Simulation summary

We ran HSE06+D3 on Nb2O5 (P-1) (at 8 GPa) and found that its mean electron mass is 1.31 electron masses. Experiment gives Nb2O5 (phase not stated) at ambient pressure an electron mass of 3 m_e (density-of-states).
When CH6BF4N3 (R3m) (at p = 2 GPa) is calculated with GAM, the mean electron mass is 2.23 electron masses.
When LiNbO3-type ZnSnO3 (R3c) is calculated with r2SCAN, the mean electron mass is 0.22 electron masses.
We ran PBEsol on MgZn4STe4 (I-4m2) (+4.5% [110] uniaxial strain, lateral dimensions fixed) and found that its mean electron mass is 0.10 electron masses.
When Ag2Li2TiS4 (Aem2) is calculated with r2SCAN, the mean electron mass is 1.24 electron masses.
When Mg3Be3Se5Te (P3m1) is calculated with HSE06 (remark: doubtful), the mean electron mass is 0.38 electron masses.
We ran vdW-DF2 on BaGa2Se4 (Cccm) (+2.25% biaxial strain in (010), no Poisson relaxation) and found that its mean electron mass is 0.43 electron masses.
When C5FeO5 (C2/c) (at 3 GPa) is calculated with LDA, the mean electron mass is 4.09 electron masses.